Calculated properties

ZnRhSc₂ (No. 123) | PET-MAD-S 1.6 (machine-learned potential) | shear modulus (Hill average): 42.87 GPa | Young's modulus (Hill average): 112.3 GPa | elastic constant C11: 148.0 GPa | elastic constant C12: 82.60 GPa | elastic constant C13: 71.65 GPa | elastic constant C33: 138.0 GPa
InAgTiMg (No. 99) | PET-OMat-S (machine-learned potential) | shear modulus (Hill average): 35.67 GPa | Young's modulus (Hill average): 91.59 GPa | elastic constant C11: 107.0 GPa | elastic constant C12: 47.88 GPa | elastic constant C13: 56.80 GPa | elastic constant C33: 98.90 GPa
LaKO₂ (No. 194) | GGA-PBEsol | shear modulus (Hill average): 32.81 GPa | Young's modulus (Hill average): 85.11 GPa | elastic constant C11: 162.0 GPa | elastic constant C12: 59.93 GPa | elastic constant C13: 27.92 GPa
RbKCaH4 (I4mm) | BEEF-vdW | shear modulus (Hill average): 13.32 GPa | Young's modulus (Hill average): 32.20 GPa | elastic constant C11: 39.35 GPa | elastic constant C12: 7.62 GPa | elastic constant C13: 9.38 GPa
CaScSb (I4/mmm) | PET-OMAD-S (machine-learned potential) | shear modulus (Hill average): 29.74 GPa | Young's modulus (Hill average): 74.11 GPa | elastic constant C11: 78.09 GPa | elastic constant C12: 32.02 GPa | elastic constant C13: 29.48 GPa | elastic constant C33: 102.1 GPa
VNb₇ (No. 139) | GFN1-xTB (tight binding) | shear modulus (Hill average): 41.60 GPa | Young's modulus (Hill average): 112.1 GPa | elastic constant C11: 187.4 GPa | elastic constant C12: 76.99 GPa | elastic constant C13: 102.2 GPa | elastic constant C33: 163.4 GPa
InAlGe2 (P4/mmm) | PET-OMAD-S (machine-learned potential) (remark: doubtful: it relaxed to a cell whose proportions differ from the given one's by over 8%) | shear modulus (Hill average): 5.55 GPa | Young's modulus (Hill average): 16.16 GPa | elastic constant C11: 68.34 GPa | elastic constant C12: 61.29 GPa | elastic constant C13: 57.98 GPa | elastic constant C33: 67.63 GPa
AgCuAu₂Sc₂ (No. 139) | PET-MAD-S 1.6 (machine-learned potential) | shear modulus (Hill average): 41.52 GPa | Young's modulus (Hill average): 110.2 GPa | highest zone-centre vibration of the computed cell: 240.4 cm⁻¹ | energy of mixing from ScAuAg and ScAuCu in the P4/mmm structure: 13.16 meV/atom | Poisson's ratio (Hill average): 0.327 | longitudinal speed of sound in a polycrystal: 3.969 km/s
PtIrW₂ (No. 65) | PET-OMAD-S (machine-learned potential) | shear modulus (Hill average): 179.0 GPa | Young's modulus (Hill average): 455.2 GPa | Poisson's ratio (Hill average): 0.272 | longitudinal speed of sound in a polycrystal: 5.207 km/s | transverse speed of sound in a polycrystal: 2.916 km/s | elastic Debye temperature: 392.8 K
Hg3S2Se (Cmc21) | Stillinger-Weber (force field) | shear modulus (Hill average): 22.27 GPa | Young's modulus (Hill average): 59.71 GPa | Poisson's ratio (Hill average): 0.340 | longitudinal speed of sound in a polycrystal: 3.412 km/s | transverse speed of sound in a polycrystal: 1.679 km/s | elastic Debye temperature: 189.2 K
Al₄CdAs₄Te (No. 160) | PET-OMat-S (machine-learned potential) | shear modulus (Hill average): 31.02 GPa | Young's modulus (Hill average): 79.20 GPa | elastic constant C11: 106.3 GPa | elastic constant C12: 36.86 GPa | elastic constant C13: 30.84 GPa | elastic constant C33: 122.7 GPa
GeSiS₄ (No. 82) | PET-OMat-S (machine-learned potential) | shear modulus (Hill average): 15.77 GPa | Young's modulus (Hill average): 38.00 GPa | elastic constant C11: 43.27 GPa | elastic constant C12: -1.53 GPa | elastic constant C13: 19.54 GPa | elastic constant C33: 37.49 GPa